Computed values

| Formula | System | Functional | Remark | Result |
|---|---|---|---|---|
| gaseous Ni(OMe) | name: methoxonickel | r2SCAN-D4//ωB97X-D3(BJ) | not checked against measurements; a ground state's spin is unsure | adiabatic EA 1.19 eV |
| gaseous SiFBr2I | name: dibromofluoroiodosilane | r2SCAN-D4//ωB97X-D3(BJ) | not checked against measurements | adiabatic EA 1.49 eV; anion vertical detachment energy 2.82 eV |
| gaseous SnH3(OH) | name: trihydrido(hydroxo)tin | r2SCAN-D4//ωB97X-D3(BJ) | not checked against measurements; the ion is at best metastable | adiabatic EA 0.10 eV; anion vertical detachment energy 1.38 eV |
| gaseous Si(NEt2) | name: (diethylamido)silicon | PBE0-D3(BJ)//ωB97X-D3(BJ) | not checked against measurements; a ground state's spin is unsure; more diffuse functions might bind the anion more | adiabatic EA 0.24 eV; anion vertical detachment energy 0.30 eV |
| gaseous W(C2H4)(CO)5 | name: pentacarbonyl(ethylene)tungsten | r2SCAN-D4//ωB97X-D3(BJ) | not checked against measurements; the ion is at best metastable | adiabatic EA 0.70 eV; anion vertical detachment energy 1.21 eV |
| gaseous (CH3)2CCHO | - | ωB97M-V//ωB97X-D3(BJ) | not checked against measurements | adiabatic EA 1.36 eV |
| gaseous TaCl3(NMe2) | name: trichloro(dimethylamido)tantalum | PBE0-D3(BJ)//ωB97X-D3(BJ) | not checked against measurements; a ground state's spin is unsure | adiabatic EA 0.99 eV; anion vertical detachment energy 1.59 eV |
| gaseous BrCN | name: cyanogen bromide | r2SCAN-D4//ωB97X-D3(BJ) | not checked against measurements | adiabatic EA 1.46 eV; anion vertical detachment energy 3.78 eV |
| gaseous MoMe(CO)2 | name: dicarbonyl(methyl)molybdenum | PBE0-D3(BJ)//ωB97X-D3(BJ) | not checked against measurements; a ground state's spin is unsure | adiabatic EA 1.57 eV; anion vertical detachment energy 2.46 eV |
| gaseous CrOCl4 | name: tetrachlorooxochromium | ωB97M-V//ωB97X-D3(BJ) | not checked against measurements; spin-contaminated | adiabatic EA 5.29 eV |
| gaseous FeI(CO)4 | name: tetracarbonyliodoiron | r2SCAN-D4//ωB97X-D3(BJ) | not checked against measurements; the double hybrid and the other functionals disagree | adiabatic EA 2.92 eV |
| gaseous SeMe(iPr) | name: isopropyl(methyl)selenium | PBE0-D3(BJ)//ωB97X-D3(BJ) | not checked against measurements; the ion is at best metastable | adiabatic electron affinity (anion is a weakly bound complex of fragments) -0.51 eV; anion vertical detachment energy (anion consists of loosely bound fragments) 1.82 eV |
| gaseous CH3CHBr | - | ωB97M-V//ωB97X-D3(BJ) | not checked against measurements | adiabatic EA 0.73 eV |
| gaseous ZrCl(OtBu) | name: (tert-butoxo)chlorozirconium | ωB97M-V//ωB97X-D3(BJ) | not checked against measurements; a ground state's spin is unsure | adiabatic EA 1.15 eV |
| gaseous SnMe3(NEt2) | name: (diethylamido)trimethyltin | B2GP-PLYP-D3(BJ)//ωB97X-D3(BJ) | not checked against measurements; the ion is at best metastable | adiabatic EA -0.51 eV; anion vertical detachment energy 0.91 eV |
| gaseous WO2H | name: hydridodioxotungsten | CCSD(T)//ωB97X-D3(BJ) | not checked against measurements; a ground state's spin is unsure | adiabatic EA 2.09 eV; anion vertical detachment energy 2.43 eV |